Simulation summary

Crystal, Symmetry, Case, expt., Method, Remark, Result
L12 FePd3, Pm-3m, +3% biaxial strain in the (110) plane, "unstrained FePd3 (Cu3Au type, Pm-3m): ordered moment = 2.73 μB (for Fe, 300 K, neutron diffraction and magnetization)", r²SCAN, -, average DOS within approximately ±0.2 eV of the Fermi level 0.587 states/eV per atom; average electron speed at the Fermi level 3.942 10⁵ m/s; spin polarisation of the electronic states near the Fermi level -45.40 %; highest spin moment of any atom 3.611 Bohr magnetons; strain energy 24.67 meV atom⁻¹; direction-averaged in-plane stress σ_ip (positive for tension) 8.789 GPa
AlSb, P6_3/mmc, -2% biaxial strain in the (0001) plane, -, MACE-MPA-0 (machine-learned potential), -, strain energy 3.069 meV atom⁻¹; direction-averaged in-plane stress σ_ip (positive for tension) -1.055 GPa
BeIn2SiN4, I-42m, -, -, GGA-PBEsol, without LO-TO splitting, highest phonon wavenumber at q = 0 (without LO–TO splitting) 739 cm^-1
LaCdSi, I41md, on the lattice of LaAgSi, -, GGA-PBEsol, -, calculated E_gap 0.00 eV
LuPd2Au, C2/m, -, -, HSE12s, -, average DOS within approximately ±0.4 eV of the Fermi level 0.190 states/eV per atom
TbRu2B2, I4/mmm, -, -, r²SCAN, -, magnetic moment 1.24 μB/atom
CaAg5Si, P4/mmm, -, -, r²SCAN, -, volume 19.5 A^3/atom
Mg3HgTe4, P-43m, +1.5% uniaxial strain along [001], -, PET-OMat-S (machine-learned potential), -, lowest Γ-point phonon frequency excluding acoustic modes (imaginary reported as negative) 30.21 cm^-1
HfZn2Sb, I-4m2, -, -, HSE, doubtful: it includes the strain energy of another functional's geometry, formation energy from the elements -0.26 eV/atom
SnPb4SeTe4, C2/m, "+2% uniaxial strain along [001], other dimensions held", -, SG4, -, "calculated direct gap E_g,dir 0.332 eV"
GeSi2, I-4m2, -, -, r²SCAN, -, polycrystalline shear modulus in the Voigt-Reuss-Hill approximation 66.12 GPa; E_VRH 159.0 GPa; elastic constant C11 185.2 GPa; elastic constant C12 26.88 GPa; elastic constant C13 55.77 GPa
WRh5, P-62m, -, -, TM, -, formation energy from the elements -0.17 eV/atom
C15 TaCo2, Fd-3m, -, -, PBEsol+SOC, -, average DOS within approximately ±0.4 eV of the Fermi level 1.490 states/eV per atom; highest spin moment of any atom 0.358 Bohr magnetons; magnitude of the largest atomic orbital magnetic moment 0.028 Bohr magnetons
La3YSc2Se3S3, Cm, -, -, HSE, -, volume 23.1 A^3/atom
NbZrGe2As2, P4mm, -, -, HSE, -, formation energy from the elements -0.71 eV/atom
Ca2YGa3, P4/mmm, -, -, GGA-PBEsol, -, B_0 49 GPa
Cd2SnS2Te, P3m1, -, -, GGA-PBEsol, without LO-TO splitting, highest phonon wavenumber at q = 0 (without LO–TO splitting) 267 cm^-1
YPdZn4, R3m, -, -, r2SCAN-L, -, volume 16.8 A^3/atom
C15 NdPt2, -, -, -, r²SCAN, -, average DOS within approximately ±0.4 eV of the Fermi level 1.587 states/eV per atom; spin polarisation of the electronic states near the Fermi level 66.18 %; highest spin moment of any atom 3.474 Bohr magnetons
LuCuSe2, C2/m, -, -, GGA-PBEsol, -, calculated E_gap 0.90 eV
YLu2F3Br6, C2/m, +0.5% uniaxial strain along [001], -, PET-OMAD-S+D3(BJ) (machine-learned potential), without LO-TO splitting, highest phonon wavenumber at q = 0 (without LO–TO splitting) 481 cm^-1
CdZn3S3Se, R3m, +1.5% shear strain between [0001] and [11-20], -, r²SCAN, without LO-TO splitting, highest phonon wavenumber at q = 0 (without LO–TO splitting) 338 cm^-1
B1 GaN, -, -1% uniaxial strain along [001], unstrained GaN (P63mc): band gap = 3.5 eV (bulk), r2SCAN0, -, "calculated direct gap E_g,dir 5.202 eV"
NaAgF6, R-3, -, -, DFT-LDA, doubtful: it includes the strain energy of another functional's geometry, formation energy from the elements -1.47 eV/atom
SiSn, Imm2, -3% uniaxial strain along [001], -, r²SCAN, -, strain energy 6.063 meV atom⁻¹; uniaxial normal stress (compression negative) -2.235 GPa
K4CuP2S8, P-1, -, -, GGA-PBEsol, -, polycrystalline shear modulus in the Voigt-Reuss-Hill approximation 7.59 GPa; E_VRH 19.46 GPa; highest spin moment of any atom 0.340 Bohr magnetons; polycrystalline Poisson's ratio ν (Hill average) 0.281; v_L (polycrystal) 3.261 km s⁻¹; polycrystalline transverse sound velocity 1.800 km s⁻¹
NaLa2RbTe4, P2/m, -, -, B3LYP, -, calculated E_gap 2.77 eV
InGa4PAs4, R3m, at 1 GPa, -, GGA-PBEsol, without LO-TO splitting, highest phonon wavenumber at q = 0 (without LO–TO splitting) 359 cm^-1
CaMg2H6, P4/mmm, +1.6% biaxial strain in the (110) plane, -, r2SCAN+D3(BJ)-ATM, -, lowest Γ-point phonon frequency excluding acoustic modes (imaginary reported as negative) 137.6 cm^-1; direction-averaged optical dielectric constant 3.531; isotropically averaged refractive index n(λ → ∞) 1.879
Fe5Sn, Cmmm, -, -, HSE, -, average DOS within approximately ±0.2 eV of the Fermi level 0.321 states/eV per atom; spin polarisation of the electronic states near the Fermi level -27.05 %; highest spin moment of any atom 3.143 Bohr magnetons
AlGaPSb, Cc, -, -, GGA-PBEsol, doubtful, low-frequency dielectric constant 14.1
Mg3Zr, Cmmm, -, -, PET-OMat-S (machine-learned potential), -, formation energy from the elements 0.07 eV/atom